Computed values

Within the Boltzmann equation for a metal (on r2SCAN's electron-phonon coupling, with PBEsol's spin-orbit correction), Ta4C3 (space group R3m) is found to have a conduction-electron mean free path at 300 K calculated with r2SCAN plus any correction for spin-orbit interaction of 8.1 nm, an intrinsic (phonon-limited) resistivity ρe-ph at T = 300 K (r²SCAN plus SOC correction, if any) of 64.16 μΩ cm, an electrical resistivity of a square nanowire 8 nm wide at 300 K (r2SCAN, with any SOC correction) of 104.4 μΩ cm, a Drude relaxation time at 300 K (r2SCAN, with any spin-orbit correction) of 22.6 fs, a ratio of the largest to the smallest principal resistivity of 1.43 and a phonon-limited resistivity along the most conductive direction at 300 K of 57.68 μΩ cm.
Within phonons alone in r2SCAN, at 300 K, Zn2Ti5N3 (space group R-3m) is found to have a conduction-electron mean free path at 300 K calculated with r2SCAN plus any correction for spin-orbit interaction of 5.7 nm and an intrinsic (phonon-limited) resistivity ρe-ph at T = 300 K (r²SCAN plus SOC correction, if any) of 51.43 μΩ cm.
Within the Boltzmann equation for a metal (on r2SCAN's electron-phonon coupling, with PBEsol's spin-orbit correction), tetragonal W-Rh-Sn compound WRh6Sn (space group P4/mmm) is found to have a conduction-electron mean free path at 300 K calculated with r2SCAN plus any correction for spin-orbit interaction of 6.9 nm, an intrinsic (phonon-limited) resistivity ρe-ph at T = 300 K (r²SCAN plus SOC correction, if any) of 19.55 μΩ cm, an electrical resistivity of a square nanowire 8 nm wide at 300 K (r2SCAN, with any SOC correction) of 31.1 μΩ cm, a Drude relaxation time at 300 K (r2SCAN, with any spin-orbit correction) of 13.5 fs, a ratio of the largest to the smallest principal resistivity of 1.44 and a phonon-limited resistivity along the most conductive direction at 300 K of 17.56 μΩ cm.
tetragonal CaAg2Ge2 (calcium silver germanide) (space group I4/mmm) was studied in phonons alone in r2SCAN, at 300 K, where its conduction-electron mean free path at 300 K calculated with r2SCAN plus any correction for spin-orbit interaction equals 13.8 nm and its ρph(300 K) equals 11.67 μΩ cm.